With DFT (r2SCAN), we obtain for Al4Rh3Ru (P4/mmm, no. 123) a N(E) within ~0.2 eV of EF of 0.174 states/eV per atom. Calculations on PtCo5Mn2 (P4mm, no. 99) with TM yield a N(E) within ~0.2 eV of EF of 0.879 states/eV per atom, a spin polarization around the Fermi energy of -39.23 % and a largest local magnetic moment (spin contribution) of 3.388 Bohr magnetons. Calculations on fluorite-type PtSn2 (Fm-3m) (+1.5% biaxial strain in the (111) plane, other dimensions held) with r²SCAN+SOC yield a N(E) within ~0.2 eV of EF of 0.333 states/eV per atom, an avg. Fermi velocity vF of 8.489 10⁵ m/s, a strain energy Es of 7.081 meV/atom and an average in-plane stress (σxx + σyy)/2 (tensile > 0) of 3.237 GPa. Calculations on Ni2MnTa (I4/mmm, no. 139) with BEEF-vdW yield a N(E) within ~0.2 eV of EF of 0.707 states/eV per atom, an avg. Fermi velocity vF of 3.620 10⁵ m/s, a spin polarization around the Fermi energy of -44.04 % and a largest local magnetic moment (spin contribution) of 2.361 Bohr magnetons. With rev-vdW-DF2, we obtain for 1T-NbS2 (-1% [11-20] uniaxial strain) a N(E) within ~0.2 eV of EF of 0.553 states/eV per atom, an avg. Fermi velocity vF of 4.741 10⁵ m/s, a strain energy Es of 0.937 meV/atom and a tension-positive uniaxial stress of -1.577 GPa. With LDA+SOC, we obtain for RhAgNiAl5 (P3m1) (at 6 GPa) a N(E) within ~0.2 eV of EF of 0.226 states/eV per atom. Calculations on CoPdNi6 (P-6m2) with optB88-vdW yield a N(E) within ~0.2 eV of EF of 1.706 states/eV per atom, a spin polarization around the Fermi energy of -81.12 % and a largest local magnetic moment (spin contribution) of 1.758 Bohr magnetons. Calculations on Al6Sr (P4/mmm, no. 123) with DFT (PBEsol) yield a N(E) within ~0.2 eV of EF of 0.329 states/eV per atom. With hybrid DFT (HSE06), we obtain for Mg2Be2ZnTe5 (R3m) (at 1 GPa) a N(E) within ~0.2 eV of EF of 0.143 states/eV per atom. With DFT (r2SCAN), we obtain for YUO4 (P4/mmm) (+2.4% biaxial strain in the (001) plane, other dimensions held) (remark: doubtful) a N(E) within ~0.2 eV of EF of 0.196 states/eV per atom and a spin polarization around the Fermi energy of 100 %. With vdW-DF3-opt1, we obtain for Bi2AlSe4 (R-3m, no. 166) a N(E) within ~0.2 eV of EF of 0.329 states/eV per atom. With DFT (r2SCAN), we obtain for Co2TaY2 (Immm, no. 71) ((001)-plane biaxial strain: +3%, cell clamped out of plane) a N(E) within ~0.2 eV of EF of 0.900 states/eV per atom, a strain energy Es of 27.35 meV/atom and an average in-plane stress (σxx + σyy)/2 (tensile > 0) of 7.006 GPa. Calculations on Ni4VSi3 (Cmm2) with WC yield a N(E) within ~0.2 eV of EF of 0.733 states/eV per atom. Calculations on Rh3Ru5 (Im-3m, no. 229) with DFT (r2SCAN) yield a N(E) within ~0.2 eV of EF of 1.350 states/eV per atom, a spin polarization around the Fermi energy of -19.88 % and a largest local magnetic moment (spin contribution) of 1.478 Bohr magnetons. Calculations on PbNb5 (Cmmm, no. 65) (+1% biaxial strain parallel to (010)) with DFT (r2SCAN) yield a N(E) within ~0.2 eV of EF of 0.796 states/eV per atom, a strain energy Es of 2.855 meV/atom and an average in-plane stress (σxx + σyy)/2 (tensile > 0) of 2.239 GPa. With revTPSS, we obtain for Al4Pd3AgNa2 (P-4m2, no. 115) a N(E) within ~0.2 eV of EF of 0.377 states/eV per atom. Calculations on GaMnVC (P-3m1, no. 164) with hybrid DFT (HSE06) yield a N(E) within ~0.2 eV of EF of 0.421 states/eV per atom, a spin polarization around the Fermi energy of 8.77 % and a largest local magnetic moment (spin contribution) of 2.828 Bohr magnetons. With HLE17, we obtain for W2TiS2Se2Te2 (P3m1) a N(E) within ~0.2 eV of EF of 0.294 states/eV per atom, a spin polarization around the Fermi energy of 37.00 % and a largest local magnetic moment (spin contribution) of 1.275 Bohr magnetons. Calculations on HfPtSe2Te2 (P3m1) (on the lattice of TiPtSe2Te2) with rev-vdW-DF2 yield a N(E) within ~0.2 eV of EF of 0.219 states/eV per atom. Calculations on CoSrSb (P6_3/mmc, no. 194) (same cell size and shape as SrPdSb) with PBEsol+SOC yield a N(E) within ~0.2 eV of EF of 1.630 states/eV per atom, a largest local magnetic moment (spin contribution) of 1.285 Bohr magnetons and a largest orbital moment magnitude on any atom of 0.198 Bohr magnetons. Calculations on NiRu3 (P4/mmm, no. 123) with DFT (PBEsol) yield a N(E) within ~0.2 eV of EF of 1.345 states/eV per atom and an avg. Fermi velocity vF of 3.853 10⁵ m/s. In experiments on CoPd (phase not stated), the ordered moment is 2 μB (for Co, neutron diffraction). With DFT (PBEsol), we obtain for CoPd (Pnma) a N(E) within ~0.2 eV of EF of 1.017 states/eV per atom, a spin polarization around the Fermi energy of -71.10 % and a largest local magnetic moment (spin contribution) of 1.930 Bohr magnetons. With DFT (r2SCAN), we obtain for Ga2ZnCuIr4 (P4/mmm, no. 123) a N(E) within ~0.2 eV of EF of 0.552 states/eV per atom. With DFT (PBEsol), we obtain for V2Au (C2/m) (+0.5% biaxial strain in the (100) plane) a N(E) within ~0.2 eV of EF of 0.988 states/eV per atom, a strain energy Es of 0.538 meV/atom and an average in-plane stress (σxx + σyy)/2 (tensile > 0) of 1.240 GPa.